First-principles data

Within r2SCAN molecular dynamics, the Sb recoil in Sb2Te3 (tetradymite structure, 6-fold coordinated by Te, 140-atom supercell at 0 K, r2SCAN+rVV10 lattice constants, recoil ~3° from [10-10] and 42° from a bond direction, impact parameter 2.1 Å with the Te atom 2.4 Å ahead) (remark: not checked against measurements; an atom ends near the limit at which its site counts as vacant) is found to have a displacement threshold energy Ed for creating a Frenkel pair of any atom of 9.52 eV.